## IrNiO4 (P-421m)
r2SCAN+U results
E_f: -0.98 eV/atom

## Al2AsAu5Sr (Pmmn)
DFT (r2SCAN) results
E_f: -0.52 eV/atom

## LaTe3 (Cmcm), spin polarization neglected
r2SCAN+rVV10 results
E_f: -1.25 eV/atom

## Al2Te3 (Cc)
r2SCAN+rVV10 results
E_f: -0.52 eV/atom
lab value: Al2Te3 (phase not stated): formation enthalpy = -78 kcal/mol (298 K, combustion microbomb calorimetry)

## spinel LiNi2O4
DFT (r2SCAN) results
E_f: -1.32 eV/atom

## Ba2NiO6Se (R-3m)
r2SCAN+U results
E_f: -1.95 eV/atom

## AlCuHg2S4 (I-4)
DFT (r2SCAN) results
E_f: -0.59 eV/atom

## AlAu5Li2 (Pbam)
DFT (r2SCAN) results
E_f: -0.46 eV/atom

## O6SiW2 (P1), spin polarization neglected
DFT (r2SCAN) results
E_f: -2.33 eV/atom

## Co2Mg3Ru (P-3m1)
DFT (PBEsol) results
E_f: 0.23 eV/atom

## RuPoBr6 (Fdd2)
r2SCAN+rVV10 results
E_f: -0.42 eV/atom

## Ga2Mn2Pa (I4/mmm)
DFT (r2SCAN) results
E_f: -0.28 eV/atom

## PdGa2O3 (C2/m)
DFT (r2SCAN) results
E_f: -1.66 eV/atom

## BF3 (P21/c)
DFT (r2SCAN) results
E_f: -3.00 eV/atom

## Ba2WO3N (Immm)
DFT (r2SCAN) results
E_f: -2.32 eV/atom

## LaBiZnO4 (Pca21)
r2SCAN+rVV10 results
E_f: -2.26 eV/atom

## Hg3Bi2P4 (Pm)
r2SCAN+rVV10 results
E_f: 0.04 eV/atom

## N5ScTi3 (Cmcm)
r2SCAN+rVV10 results
E_f: -1.86 eV/atom

## Al2O7Sb2Sr (R32)
DFT (r2SCAN) results
E_f: -2.53 eV/atom

## Al2BaO6Te (P1)
DFT (r2SCAN) results
E_f: -2.61 eV/atom

## O5PtZn3 (C2/m)
DFT (r2SCAN) results
E_f: -1.23 eV/atom

## C2Mo7 (I4/mmm)
DFT (r2SCAN) results
E_f: 0.10 eV/atom

## Be9Mo2Ti (R-3m)
DFT (r2SCAN) results
E_f: -0.29 eV/atom

## CaGa2O5Pt (Pccn)
DFT (r2SCAN) results
E_f: -1.96 eV/atom